First-principles data

Within HISS+SOC, Ca2RbKAsSb [P4mm] is found to have a calculated electronic band gap of 2.09 eV. Within HISS, GaSrBa [F-43m] is found to have a N(E) within ~0.2 eV of EF of 1.171 states/eV per atom, a mean magnitude of the group velocity on the Fermi surface of 2.423 10⁵ m/s, a G_VRH of 9.31 GPa, an E_VRH of 24.00 GPa, a stiffness matrix element C11 of 41.23 GPa and a stiffness matrix element C12 of 7.84 GPa. Within OFR2, ScTaO4 [I-4m2] is found to have a direction-averaged hole mass mh (harmonic mean) of 1.778 m_e. Ti3Mn [Immm] (at 4.5 GPa) was studied in DFT (PBEsol) (remark: without LO-TO splitting), where its maximum zone-center phonon frequency (no LO-TO splitting) equals 286 cm-1. Pt7Pd [Fm-3m] was studied in PET-OMat-S (machine-learned potential), where its G_VRH equals 41.90 GPa, its E_VRH equals 118.7 GPa, its stiffness matrix element C11 equals 263.9 GPa, its stiffness matrix element C12 equals 225.5 GPa, its stiffness matrix element C44 equals 70.18 GPa and its ν_VRH equals 0.417. Within r2SCAN+D3(BJ), Ti3PtS4Se2Te2 [P1] (remark: without LO-TO splitting) is found to have a maximum zone-center phonon frequency (no LO-TO splitting) of 379 cm-1. CsKIn2Cl6 [R3] was studied in WC (remark: doubtful: it includes the strain energy of another functional's geometry), where its KInCl3–CsInCl3 mixing energy (R3 endmembers as reference) equals 3.395 meV/atom. Within HSE06 hybrid DFT, ZnRh2Nb [I4/mmm] is found to have a lowest zone-center optical phonon frequency (negative if imaginary) of 153.1 cm-1. Within DD-RSH-CAM, NaK2H2F [Cm] ((001) in-plane biaxial strain of +1.2%) is found to have a calculated smallest valence-to-conduction band gap at the same k-point of 6.727 eV. C [Fd-3m] (-1.5% biaxial strain in the (110) plane) was studied in WC, where its calculated smallest valence-to-conduction band gap at the same k-point equals 5.381 eV. Experimentally, unstrained C (diamond, Fd-3m) has a smallest direct gap of 7.4 eV (300 K). Within DFT-LDA, Ga3Ti2Hf [P-3m1] is found to have a N(E) within ~0.2 eV of EF of 0.959 states/eV per atom. SrAuIn [P-1] was studied in DFT-LDA, where its N(E) within ~0.4 eV of EF equals 0.541 states/eV per atom.